Crystal & Space group & Theory & Average high-frequency dielectric constant & Static refractive index n(0) averaged over directions \\
\hline
Cd$_2$Mg$_2$S$_3$Se & Cm & r²SCAN+D3(BJ) & 4.639 & 2.154 \\